Simulation summary

Bi2O3 (space group P-421c) / DFT (r2SCAN) / density: 8.87 g/cm³ / energy above competing phases: 10 meV/atom / cohesive energy: 3.86 eV/atom [lab value: density = 9.17 g/cm³ (β, metastable phase); Bi2O3 (P21/c): cohesive energy = 1735.6 kJ/mol (298.15 K, enthalpy of atomisation at 298 K)]
Al₇Ni₄Se₂ (space group R3̄m) / DFT (r2SCAN) / density: 4.50 g/cm³ / energy above competing phases: 116 meV/atom / cohesive energy: 4.38 eV/atom / states at Fermi level: 0.29 per eV per atom
FeMoSi (space group Pnma) / r2SCAN+rVV10 / density: 7.68 g/cm³ / energy above competing phases: 40 meV/atom / cohesive energy: 5.56 eV/atom / states at Fermi level: 0.51 per eV per atom
Co₂Fe₃Mn₃Zr₄ (space group Amm2) / DFT (r2SCAN) / density: 7.38 g/cm³ / energy above competing phases: 23 meV/atom / cohesive energy: 4.86 eV/atom / states at Fermi level: 0.41 per eV per atom
Ga4V7O16 (space group R-3m) / DFT (r2SCAN) / density: 4.55 g/cm³ / energy above competing phases: 51 meV/atom / cohesive energy: 5.70 eV/atom / states at Fermi level: 0.33 per eV per atom
TiSi₂O₆ (space group C2/c) / DFT (r2SCAN) / density: 3.17 g/cm³ / energy above competing phases: 23 meV/atom / cohesive energy: 6.53 eV/atom
Rh₃Ni₃SrAs₄ (space group P6̄m2) / DFT (LDA) / density: 9.24 g/cm³ / states at Fermi level: 0.41 per eV per atom
Os₃ReWZrSc₂ (space group Pmm2) / DFT (r2SCAN) / density: 14.26 g/cm³ / cohesive energy: 7.07 eV/atom / states at Fermi level: 0.41 per eV per atom
Bi₂OTeS (space group P4/nmm) / r2SCAN+D4 / density: 8.01 g/cm³ / energy above competing phases: 86 meV/atom
Y3Al3Mo2O12 (space group Ia-3d) / r2SCAN+U / density: 5.13 g/cm³ / energy above competing phases: -5 meV/atom
HfScN (space group R3m) / DFT (r2SCAN) / density: 8.62 g/cm³ / energy above competing phases: 39 meV/atom / cohesive energy: 6.49 eV/atom / states at Fermi level: 0.35 per eV per atom
Ni₄Nd₃As₄ (space group Immm) / DFT (r2SCAN) / density: 8.04 g/cm³ / energy above competing phases: 33 meV/atom / states at Fermi level: 0.39 per eV per atom